With r²SCAN, we obtain for monoclinic Ag3AlF6 (silver hexafluoroaluminate) (P21/c) an elastic constant (C11) of 75.9 GPa, an elastic constant (C12) of 74.2 GPa, an elastic constant (C13) of 61.1 GPa, an elastic constant (C22) of 96.5 GPa, an elastic constant (C23) of 74.7 GPa and an elastic constant (C33) of 87.7 GPa.
With r²SCAN, we obtain for monoclinic Tl(HF)2(AsF6) (C2/m) a hole mass (at 2° from c) of 1.5 m_e, a hole mass (along b) of 2.8 m_e and a hole mass (at 2° from the normal to the bc plane) of 12 m_e.
Calculations on monoclinic La3Cu2Al4 (C2/m) with r²SCAN yield a field gradient Vzz (Cu) of 1.62 ×10²¹ V/m², a field gradient's asymmetry (Cu) of 0.15, a quadrupole coupling size (Cu) of 8.61 MHz and a highest NQR line (Cu) of 4.32 MHz.
Calculations on rhombohedral Sc2Rh4GaSn (R-3m) with r²SCAN yield a states at the Fermi level of 0.71 per eV per atom.
Calculations on Ag3Ga2AlSe6 (I-4) with r²SCAN yield a hole mass (in the ab plane) of 1.1 m_e and a hole mass (along c) of 0.50 m_e.
Calculations on orthorhombic YMg14Nb (Amm2) with r²SCAN yield an electrons per atom (filled shells, Y 4d) of 2.9, a band centre from the Fermi level (filled shells, Y 4d) of -1.37 eV, an electrons per atom (filled shells, Nb 4d) of 4.9 and a band centre from the Fermi level (filled shells, Nb 4d) of -1.33 eV.
With r²SCAN, we obtain for orthorhombic MnCoB2 (Pmc21) a colour CIELAB (L*) of 80, a colour CIELAB (a*) of 0.00, a colour CIELAB (b*) of 7 and a colour CIELAB (C*) of 7.
With r²SCAN, we obtain for orthorhombic AgGaS2 (silver gallium sulfide) (Pmn21) a mean Bader charge (Ag) of 0.44 e, a mean Bader charge (Ga) of 1.29 e and a mean Bader charge (S) of -0.86 e.
With r²SCAN, we obtain for BaCd(SeO4)2 (R-3) a field gradient Vzz (Ba) of 0.59 ×10²¹ V/m², a field gradient's asymmetry (Ba) of 0.00, a quadrupole coupling size (Ba) of 3.37 MHz, a highest NQR line (Ba) of 1.68 MHz, a field gradient Vzz (Cd) of -1.71 ×10²¹ V/m² and a field gradient's asymmetry (Cd) of 0.00.
With HSE06, we obtain for tetragonal CsCaIBr2 (I4/mcm) a theoretical least direct gap of 5.59 eV, a theoretical band gap with spin-orbit coupling of 5.35 eV and a theoretical least direct gap with spin-orbit coupling of 5.35 eV.
Calculations on tetragonal Mg4In2N (I41/amd) with r²SCAN yield a plasma frequency of 3.76 eV, a rms Fermi velocity of 8.52 ×10⁵ m/s, a resistivity times mean free path of 31.8 ×10⁻¹⁶ Ω m², a lowest plasma frequency of 1.67 eV, a highest plasma frequency of 4.45 eV and a resistivity times mean free path along best axis of 23.0 ×10⁻¹⁶ Ω m².
Calculations on monoclinic Pd2OF3 (Pm) with r²SCAN yield a volume of 12.9 Å³ per atom.